| compound | symmetry | theory | remark | mixing enthalpy with respect to Pmma VNi and Pmma VCu [meV atom⁻¹] |
|---|---|---|---|---|
| V2CuNi | C2/m | PBEsol | doubtful: the cell and its end members may not have kept one structure | 13.59 |